First-principles data

amorphous Ta<sub>2</sub>O<sub>5</sub> with 4.7 OH/nm², H2O adsorbed on a full inhibitor layer of butanethiol (bound by BuSH + OH* → C4H9S* + H2O; 3.1 per nm²), lateral cell area: 1.27 nm² / transition-state theory on optB88-vdW//r2SCAN+rVV10 (remark: r2SCAN+rVV10 missed its lab check on layers' densities and losses; one patch of a glass that a learned potential made; the slab has a lower form) / activation energy for molecular desorption from the Arrhenius equation at 250 °C: 0.74 eV / log10 of the first-order rate constant for molecular desorption in s⁻¹ at 150 °C: 7.8 / log10 of the first-order rate constant for molecular desorption in s⁻¹ at 250 °C: 9.5 / log10 of the first-order rate constant for molecular desorption in s⁻¹ at 350 °C: 10.7 / log10 of the first-order rate constant for molecular desorption in s⁻¹ at 450 °C: 11.5
amorphous In-Ga-Zn oxide (In:Ga:Zn = 1:1:4), O atom (bonded to 2 Ga and 1 Zn; 3.98 Å from the defect) at interstitial H (charge +1; as a hydroxyl; nearest metals Zn at 2.3 Å, Ga at 2.4 Å, Ga at 2.7 Å, Zn at 2.8 Å and Zn at 3.2 Å) / r²SCAN (remark: not checked against measurements; a learned potential made the glass; includes a lasting rearrangement of the glass; without the cell's charged background, about 0.2 eV higher per unit of positive charge; with the core hole its sign may differ) / O 1s XPS binding energy shift (initial-state approximation) referenced to the mean of all O sites in the defect-free film: 0.22 eV / initial-state chemical shift of the O 1s XPS binding energy from the same atom's defect-free value: 0.27 eV
amorphous InGaZnO4, O atom (neighbours Ga at 1.88 Å (which has 5 O), Zn at 2.10 Å (5 O), In at 2.14 Å (5 O), In at 2.35 Å (5 O); 2.62 Å from the defect) at an O vacancy (charge 0; the missing O was bonded to 3 In and 1 Zn; nearest metals Zn at 1.6 Å, In at 2.0 Å, In at 2.3 Å, In at 2.5 Å and Zn at 3.0 Å) / r²SCAN (remark: such values missed their lab check; a learned potential made the glass) / C_Q(¹⁷O): 4.06 MHz / quadrupolar asymmetry parameter η<sub>Q</sub>: 0.47
aqueous oxidation of the Si-Si bond of SiH2-Si on an edge of a ten-atom cage cut from silicon and capped with H, as on a (100) face (a cluster model of silicon) by peracetic acid, 3 additional explicit water molecules, 1 M etchant, single-step oxidation / ωB97M-V/SMD//B3LYP-D4 (remark: this method missed its lab check) / ΔE‡_elec(gas) contribution to ΔG‡ (25 °C): 131.1 kJ/mol / ΔΔG‡_solv (continuum model, 25 °C): -60.6 kJ/mol / zero-point energy contribution to the Gibbs free energy of activation at 25 °C: -1.4 kJ/mol / thermal enthalpy component of the free energy barrier at 25 °C: 3.1 kJ/mol / −TΔS contribution to ΔG‡ at 25 °C: 48.4 kJ/mol
4H-silicon carbide, O<sub>i</sub>–O<sub>C</sub>, 4H polytype, charge +2, on the C site with 4 Si at 1.88 to 1.90 Å, atom: Si with 2 O at 1.60 to 1.83 Å and 2 C at 1.80 Å, 1.6 Å from the defect / r²SCAN / ground-state Bader charge of Si: 2.91 e / change in Si Bader charge relative to the perfect crystal: 0.18 e
product complex of the gas-phase reaction Si(OCH3)3(CH2CH2CH3) + Si(OH)3(Si(OH)3) → Si(OCH3)2(Si(OH)3)(CH2CH2CH3) + Si(OH)3(OCH3), singlet; second reactant: a molecular model of an oxygen vacancy, which is an Si-Si bond; surface modeled: silica / ωB97X-D3(BJ) / entropy minus the summed entropies of the isolated reactants, all at 1 bar and 298 K: -211.0 J/(mol K) / net Hirshfeld charge on the first reactant moiety: 0.05 e
clean TiN(100) surface, ordered monolayer of the thiol C11H24OS (R-SH → RS* + ½ H2, R = 11-hydroxyundecyl), 3.2 molecules per square nanometre, with 2 in the computational cell / BEEF-vdW on rev-vdW-DF2 geometries (remark: not checked against measurements) / SAM formation energy per molecule vs the unfunctionalized surface and gas-phase precursor (negative if exothermic): -1.62 eV / work function of the surface without the monolayer: 3.14 eV
gas-phase reaction CoCp(CO)(PF3) → CoCp(PF3) + CO / ωB97M(2)//PBE0-D3(BJ) (remark: this method missed its lab check; far from the other functionals) / bond dissociation enthalpy (BDE) at 298 K: 314.2 kJ/mol
HZO (HfZrO<sub>4</sub>) in Pc, W<sub>Hf</sub>, μ<sub>tot</sub>(q = -1) = 3 μB, μ<sub>tot</sub>(q = -2) = 2 μB / r2SCAN + one-dimensional multiphonon theory with HSE06 coupling (remark: one charge is never the lowest (negative U); from an extrapolated curve; such values missed their lab check badly, and real capture can be far faster) / direct multiphonon electron capture cross-section at 300 K, charge state -1: 2e-18 cm²
amorphous InGaZnO_x (In/Ga/Zn molar ratio 10/1/1), O atom (bonded to 4 In; 2.68 Å from the defect) at an O vacancy holding two H (charge +2; as one H on metal and a hydroxyl; the missing O was bonded to 4 In; nearest metals In at 2.1 Å, In at 2.2 Å, In at 2.3 Å, In at 2.3 Å and In at 3.4 Å) / LAK on r2SCAN geometries (remark: such values missed their lab check; a learned potential made the glass) / C_Q(¹⁷O): -1.86 MHz
elementary step HCOOH* + * → HCO* + OH* on Mo(111) / r2SCAN+rVV10//rev-vdW-DF2 (remark: the same calculation in rev-vdW-DF2 missed its lab check) / activation barrier relative to the adsorbed reactant: 0.14 eV / transition-state energy relative to the gas-phase reactant: -1.84 eV
the gas-phase addition MoO2Br2 + H2O → MoO(OH)2Br2 / ωB97X-D3(BJ) / Hirshfeld charge of the molybdenum atom in the product: 0.88 e
Cl in place of one Si atom 1.5 Å below the Si-terminated IrSi(011) surface, axes b < a < c / RPBE on rescaled rev-vdW-DF2 geometries (remark: the same calculation in rev-vdW-DF2 missed its lab check on pure metals; metastable, as the impurity lies over 1 eV lower away from the site; reference state: a whole plane shifted sideways, so it may depend on the slab's size) / energy of segregation from the corresponding site 4.5 Å deep to this site (negative if favorable): -0.11 eV
the reaction Si(CH3)(OC(CF3)(CHC(CF3)(O)))* → SiOC(CF3)(CHC(CF3)(O))* + CH3* on Ru(0001) / rev-vdW-DF2 / transition-state C–Si bond length for the bond being broken: 2.58 Å / transition-state imaginary-mode wavenumber with immobile slab atoms, sign dropped: 207 cm-1 / transition-state net Bader charge of the adsorbate: -0.49 e / ZPE correction to E<sub>a</sub>,fwd: -0.04 eV
H/Si(001)-(2×1) surface subjected to −1.5% in-plane biaxial strain, neutral Sb atom on Si's site, periodic cell with a 2.29 nm² cross section / r2SCAN+rVV10 (remark: a state is metallic, and so sensitive to the k-mesh) / mean length of the Sb atom's bonds to the host (in the ninth atomic layer): 2.54 Å
free-standing wurtzite (P6_3mc) ZnO(10-10) slab with 6 cation layers, 2×1 in-plane cell, uptake of 2 H<sub>2</sub>O per face per 34 Å² / r2SCAN on r2SCAN+rVV10 geometries (remark: not checked against measurements) / E<sub>rel</sub> (refs. bulk P63mc WZ and free H<sub>2</sub>O, 0 K): -36.4 meV per cation